| Formula | Space group | Case | Theory | Result |
|---|---|---|---|---|
| BaSbAsO6 | P312 | - | LDA | Voigt–Reuss–Hill shear modulus 49.63 GPa; modulus of elasticity (Hill average) 129.8 GPa; elastic constant C<sub>11</sub> 236.7 GPa; elastic constant C<sub>12</sub> 110.3 GPa; elastic constant C<sub>13</sub> 61.17 GPa |
| RuB2 | Pmmn | +0.5% biaxial strain in the (010) plane | LDA | near-Fermi-level density of states (DOS, window half-width ≈ 0.2 eV) 0.223 states/eV per atom |